Computed values

HZO in Pc, monoclinic, F at the O position complexed with La at the Hf position, ordered phase of the alloy, minimum-energy defect configuration at each q
functional: HSE06
remark: not checked against measurements
change in defect formation energy at -1.5% volumetric strain under hydrostatic deformation, charge state 0: 280 meV
change in defect formation energy at +1.5% volumetric strain under hydrostatic deformation, charge state 0: -274 meV
strain-induced shift in formation energy under -2% in-plane biaxial strain on (001), charge state q = 0: 506 meV
strain-induced shift in formation energy under +2% in-plane biaxial strain on (001), charge state q = 0: -477 meV
strain-induced shift in formation energy for charge state q = 0, uniaxial stress along [100], ε = -1%: 68 meV
strain-induced shift in formation energy for charge state q = 0, uniaxial stress along [100], ε = +1%: -66 meV

wurtzite aluminum nitride, Ca at the Al position complexed with Ge at the Al position, lowest-energy configuration for each charge state
functional: HSE06
remark: the pair may not be bound; not checked against measurements
ΔEf (q = -2, EF = E_VBM) at a hydrostatic volume change ΔV/V0 = -1.5%: 434 meV
ΔEf (q = -2, EF = E_VBM) at a hydrostatic volume change ΔV/V0 = +1.5%: -432 meV
E_form(ε_biax = -2%) − E_form(ε_biax = 0), (001) plane, q = -2, EF = EV: 992 meV
E_form(ε_biax = +2%) − E_form(ε_biax = 0), (001) plane, q = -2, EF = EV: -1107 meV
ΔE_form (-1% strain, uniaxial stress ∥ [100], q = -2, EF at VBM, most stable orientation): 181 meV
ΔE_form (+1% strain, uniaxial stress ∥ [100], q = -2, EF at VBM, most stable orientation): -211 meV

α-alumina in R-3c, rhombohedral, Fe at an interstitial site, lowest-energy configuration for each charge state
functional: HSE06
remark: the supercell may bias an open shell's anisotropy; not checked against measurements
ΔEf (q = +1, EF = E_VBM) at a hydrostatic volume change ΔV/V0 = -1.5%: 286 meV
ΔEf (q = +1, EF = E_VBM) at a hydrostatic volume change ΔV/V0 = +1.5%: -277 meV
E_form(ε_biax = -2%) − E_form(ε_biax = 0), (001) plane, q = +1, EF = EV: 493 meV
E_form(ε_biax = +2%) − E_form(ε_biax = 0), (001) plane, q = +1, EF = EV: -264 meV
change in defect formation energy at -1% strain under uniaxial stress along [100], charge state +1, Fermi level at the VBM: 90 meV
change in defect formation energy at +1% strain under uniaxial stress along [100], charge state +1, Fermi level at the VBM: -51 meV

zinc-blende ZnS, Ag at the Zn position complexed with a Zn vacancy, lowest-energy configuration for each charge state
functional: HSE06
remark: not checked against measurements
ΔEf (q = -2, EF = E_VBM) at a hydrostatic volume change ΔV/V0 = -1.5%: -10 meV
ΔEf (q = -2, EF = E_VBM) at a hydrostatic volume change ΔV/V0 = +1.5%: -10 meV
formation energy relative to the unstrained crystal at -2% biaxial strain in the (001) plane, most stable orientation, defect charge -2, Fermi energy at the valence band edge: -203 meV
formation energy relative to the unstrained crystal at +2% biaxial strain in the (001) plane, most stable orientation, defect charge -2, Fermi energy at the valence band edge: -246 meV
ΔE_form (-1% strain, uniaxial stress ∥ [110], q = -2, EF at VBM, most stable orientation): -122 meV
ΔE_form (+1% strain, uniaxial stress ∥ [110], q = -2, EF at VBM, most stable orientation): -64 meV

monoclinic zirconia, Al at the Zr position complexed with C at the O position, lowest-energy configuration for each charge state
functional: HSE06
remark: the supercell may bias an open shell's anisotropy; not checked against measurements
ΔEf (q = +2, EF = E_VBM) at a hydrostatic volume change ΔV/V0 = -1.5%: 18 meV
ΔEf (q = +2, EF = E_VBM) at a hydrostatic volume change ΔV/V0 = +1.5%: -42 meV
E_form(ε_biax = -2%) − E_form(ε_biax = 0), (001) plane, q = +2, EF = EV: 32 meV
E_form(ε_biax = +2%) − E_form(ε_biax = 0), (001) plane, q = +2, EF = EV: -205 meV
change in defect formation energy at -1% strain under uniaxial stress along [100], charge state +2, Fermi level at the VBM: 36 meV
change in defect formation energy at +1% strain under uniaxial stress along [100], charge state +2, Fermi level at the VBM: -48 meV

α-quartz silica in P3_221, trigonal, Ge at the Si position complexed with N at the O position, lowest-energy configuration for each charge state
functional: HSE06
remark: not checked against measurements
ΔEf (q = -1, EF = E_VBM) at a hydrostatic volume change ΔV/V0 = -1.5%: 21 meV
ΔEf (q = -1, EF = E_VBM) at a hydrostatic volume change ΔV/V0 = +1.5%: -21 meV
E_form(ε_biax = -2%) − E_form(ε_biax = 0), (001) plane, q = -1, EF = EV: 60 meV
E_form(ε_biax = +2%) − E_form(ε_biax = 0), (001) plane, q = -1, EF = EV: -63 meV
ΔE_form (-1% strain, uniaxial stress ∥ [100], q = -1, EF at VBM, most stable orientation): 8 meV
ΔE_form (+1% strain, uniaxial stress ∥ [100], q = -1, EF at VBM, most stable orientation): -34 meV

zinc-blende gallium arsenide in F-43m, cubic, Si at the As position complexed with Sn at the Ga position, lowest-energy configuration for each charge state
functional: HSE06
change in defect formation energy at -1.5% volumetric strain under hydrostatic deformation, charge state 0: 64 meV
change in defect formation energy at +1.5% volumetric strain under hydrostatic deformation, charge state 0: -62 meV
ΔEf at -2% biaxial strain in the (001) plane, lowest-energy defect orientation, q = 0: 99 meV
ΔEf at +2% biaxial strain in the (001) plane, lowest-energy defect orientation, q = 0: -94 meV
formation energy at -1% strain under [110] uniaxial stress relative to the unstrained crystal, charge state 0, energetically most favourable orientation: 23 meV
formation energy at +1% strain under [110] uniaxial stress relative to the unstrained crystal, charge state 0, energetically most favourable orientation: -24 meV

periclase (magnesium oxide), Al at the Mg position complexed with Na at the Mg position, lowest-energy configuration for each charge state
functional: HSE06
remark: not checked against measurements
change in defect formation energy at -1.5% volumetric strain under hydrostatic deformation, charge state 0: 9 meV
change in defect formation energy at +1.5% volumetric strain under hydrostatic deformation, charge state 0: -10 meV
ΔEf at -2% biaxial strain in the (001) plane, lowest-energy defect orientation, q = 0: -1 meV
ΔEf at +2% biaxial strain in the (001) plane, lowest-energy defect orientation, q = 0: -30 meV
formation energy at -1% strain under [110] uniaxial stress relative to the unstrained crystal, charge state 0, energetically most favourable orientation: -10 meV
formation energy at +1% strain under [110] uniaxial stress relative to the unstrained crystal, charge state 0, energetically most favourable orientation: -15 meV

ZB indium phosphide, Be at the In position complexed with O at the P position, lowest-energy configuration for each charge state
functional: HSE06
ΔEf (q = +2, EF = E_VBM) at a hydrostatic volume change ΔV/V0 = -1.5%: 102 meV
ΔEf (q = +2, EF = E_VBM) at a hydrostatic volume change ΔV/V0 = +1.5%: -112 meV
formation energy relative to the unstrained crystal at -2% biaxial strain in the (001) plane, most stable orientation, defect charge +2, Fermi energy at the valence band edge: 128 meV
formation energy relative to the unstrained crystal at +2% biaxial strain in the (001) plane, most stable orientation, defect charge +2, Fermi energy at the valence band edge: 33 meV
ΔE_form (-1% strain, uniaxial stress ∥ [110], q = +2, EF at VBM, most stable orientation): 88 meV
ΔE_form (+1% strain, uniaxial stress ∥ [110], q = +2, EF at VBM, most stable orientation): 0 meV

monoclinic hafnium oxide in P2_1/c, monoclinic, N at the O position complexed with Ta at the Hf position, lowest-energy configuration for each charge state
functional: HSE06
remark: the pair may not be bound; the supercell may bias an open shell's anisotropy; not checked against measurements
ΔEf (q = +3, EF = E_VBM) at a hydrostatic volume change ΔV/V0 = -1.5%: 3 meV
ΔEf (q = +3, EF = E_VBM) at a hydrostatic volume change ΔV/V0 = +1.5%: -31 meV
E_form(ε_biax = -2%) − E_form(ε_biax = 0), (001) plane, q = +3, EF = EV: -249 meV
E_form(ε_biax = +2%) − E_form(ε_biax = 0), (001) plane, q = +3, EF = EV: 10 meV
change in defect formation energy at -1% strain under uniaxial stress along [100], charge state +3, Fermi level at the VBM: -50 meV
change in defect formation energy at +1% strain under uniaxial stress along [100], charge state +3, Fermi level at the VBM: 46 meV

ZrSiO4 in I41/amd, Al on Si's site next to F on O's site, in its lowest form at each charge
functional: HSE06
remark: not checked against measurements
change in defect formation energy at -1.5% volumetric strain under hydrostatic deformation, charge state 0: 89 meV
change in defect formation energy at +1.5% volumetric strain under hydrostatic deformation, charge state 0: -89 meV
strain-induced shift in formation energy under -2% in-plane biaxial strain on (001), charge state q = 0: 63 meV
strain-induced shift in formation energy under +2% in-plane biaxial strain on (001), charge state q = 0: -42 meV
formation energy at -1% strain under [100] uniaxial stress relative to the unstrained crystal, charge state 0, energetically most favourable orientation: -16 meV
formation energy at +1% strain under [100] uniaxial stress relative to the unstrained crystal, charge state 0, energetically most favourable orientation: -40 meV

c-indium oxide, Ga at the In position complexed with an In vacancy, lowest-energy configuration for each charge state
functional: HSE06
remark: not checked against measurements
ΔEf (q = -1, EF = E_VBM) at a hydrostatic volume change ΔV/V0 = -1.5%: -137 meV
formation energy relative to the unstrained crystal at -2% biaxial strain in the (001) plane, most stable orientation, defect charge -1, Fermi energy at the valence band edge: -431 meV
formation energy relative to the unstrained crystal at +2% biaxial strain in the (001) plane, most stable orientation, defect charge -1, Fermi energy at the valence band edge: -29 meV
ΔE_form (-1% strain, uniaxial stress ∥ [110], q = -1, EF at VBM, most stable orientation): -119 meV
ΔE_form (+1% strain, uniaxial stress ∥ [110], q = -1, EF at VBM, most stable orientation): -8 meV